Formula	Space group	System	Method	Remark	Result
Si_Mo point defect in suspended monolayer MoSi2N4	-	-	r²SCAN+rVV10	-	most stable charge with Fermi level in mid gap -1 e
gas-phase dissociative ionization e⁻ + InMe3 → InMe2⁺ + CH3 + 2 e⁻	-	-	B2GP-PLYP-D3(BJ)//ωB97X-D3(BJ)	not checked against measurements	thermochemical threshold energy at 0 K 8.41 eV
gas-phase dissociative electron attachment e⁻ + CuCp(thf) → CuCp⁻ + THF	-	thf: tetrahydrofuran	B2GP-PLYP-D3(BJ)//ωB97X-D3(BJ)	not checked against measurements; a structure keeps a stray imaginary mode	thermochemical threshold energy at 0 K 0.39 eV
cyclo[C(CH2CH3)CH2CH2CH2CH2CH] surface species on molybdenum (110)	-	-	detailed balance with unit sticking on optB88-vdW//rev-vdW-DF2	the same calculation in rev-vdW-DF2 missed its lab check on binding energies	log10 of the desorption rate constant in s⁻¹ (200 °C) 1.7; log10 of the desorption rate constant in s⁻¹ (300 °C) 4.7; log10 of the desorption rate constant in s⁻¹ (400 °C) 6.7
wurtzite Al0.75Sc0.25N with Hf on 12.5% of the cation sites and compensating vacancies on 4.17% of the cation sites	-	stress-free, one quasi-random Al28Sc12Hf6N48 cell	r²SCAN+rVV10	-	effective coordination number of N 3.6; mean bond length of N 1.957 Å
clean Cu(111)	-	reaction HfCp2Me2 → Hf(C5H5)Me2* + C5H5* (HfCp2Me2 = bis(cyclopentadienyl)dimethylhafnium), 0.88 nm² cell, gas at 10 Pa	transition-state theory on r²SCAN+rVV10	this method missed its lab check on sticking probabilities; crowded by its periodic images; the product can fall back, so it assumes a further step that takes 1 s; with estimated vibrations	log10 of the net rate per site in s⁻¹, ignoring competing reactions (150 °C) -5.1; log10 of the net rate per site in s⁻¹, ignoring competing reactions (250 °C) -5.4; log10 of the net rate per site in s⁻¹, ignoring competing reactions (350 °C) -6.7; log10 of the net rate per site in s⁻¹, ignoring competing reactions (450 °C) -7.7
vapor-phase oxidative addition (OA) step Ru(CO)3 + H2O → RuH(OH)(CO)3	-	-	transition-state theory with Eckart tunneling on ωB97M-V//ωB97X-D3(BJ)	this method missed its lab check on rates; overstated, as the saddle lies below the reactants; may be far slower at low pressure	log10 of the rate constant in cm³ molecule⁻¹ s⁻¹ (100 °C, high-pressure limit) -13.2; log10 of the rate constant in cm³ molecule⁻¹ s⁻¹ (200 °C, high-pressure limit) -13.2; log10 of the rate constant in cm³ molecule⁻¹ s⁻¹ (300 °C, high-pressure limit) -13.2; log10 of the rate constant in cm³ molecule⁻¹ s⁻¹ (400 °C, high-pressure limit) -13.2
the reaction Ru(C2H5)Cp(CO)* → Ru(C2H5)(CO)* + (Cp)* on Ru(10-11)	-	-	harmonic transition-state theory on RPBE//rev-vdW-DF2	the barrier may be far too high, as the path may not begin at the reactant's lowest pose; the path may not begin at the reactant's pose	log10 of the backward rate constant in s⁻¹ (300 °C, per site at unit coverages) 0.6
the gas-phase dissociative ionization e⁻ + nOctSH → CH3CH2CH2CH2CH2CH2CH2CH2⁺ (rearranged) + SH + 2 e⁻	-	parent molecule: 1-octanethiol	CCSD(T)//ωB97X-D3(BJ)	not checked against measurements	thermochemical threshold energy at 0 K 10.00 eV
initially unpassivated RuAl(110) with chlorine adsorbed to an areal density of 1.0 atoms/nm²	-	reaction 1/2 Cl2(g) → Cl(surface), 1.00 nm² cell	r²SCAN+rVV10	this method missed its lab check; r2SCAN+rVV10's magnetism here may be an artefact	mean reaction energy (from zero up to this coverage) -2.48 eV
alpha-Al2O3	R-3c	Ce on Al's site	hybrid DFT (HSE06)	not checked against measurements	lowest stable charge 0.00 e
a-In–Ga–Zn–O with cation ratio In:Ga:Zn = 1:2:1	-	O atom (bonded to 3 In and 1 Ga; 3.30 Å from the defect) at interstitial H (charge -1; as H on metal; nearest metals Zn at 1.7 Å, Ga at 1.9 Å, Zn at 2.6 Å, Ga at 2.9 Å and In at 3.0 Å)	HSE06 on r²SCAN geometries	such values missed their lab check; a learned potential made the glass; usually not the lowest form at this charge; includes a lasting rearrangement of the glass	quadrupole coupling C_Q of ¹⁷O -3.20 MHz